orthorhombic La-Ni-Pd compound La2NiPd (#38), without spin polarization
functional: DFT (r2SCAN)
shear modulus: 15 GPa
Young's modulus E: 42 GPa

tetragonal Hf-Hg compound HfHg (#129)
functional: DFT (r2SCAN)
shear modulus: 30 GPa
Young's modulus E: 82 GPa

monoclinic KSi2As2 (#12)
functional: DFT (r2SCAN)
shear modulus: 27 GPa
Young's modulus E: 66 GPa

hexagonal Ca-Zn-Pb compound CaZnPb (#186)
functional: DFT (r2SCAN)
shear modulus: 35 GPa
Young's modulus E: 84 GPa